Simulation summary

Calculations on In substituting for Sn adjacent to interstitial H (In_Sn–Hᵢ) in cassiterite (tin dioxide) (charge +1, spin 1/2, about C1 symmetry, nucleus: Sn with 6 O at 2.04 to 2.09 Å, 4.78 Å from the atom with the most spin) with HSE06 hybrid DFT (remark: the isotropic part lacks core polarization) yield a Fermi contact term of the ¹¹⁹Sn hyperfine interaction of 18.2 MHz and a ¹¹⁹Sn dipolar hyperfine coupling T (A∥ = a_iso + 2T) of -0.91 MHz.